Simulation summary

DFT (r2SCAN) predicts that Ti8ZnSb2 in C2/m has a calculated VBM–CBM gap of 0.00 eV.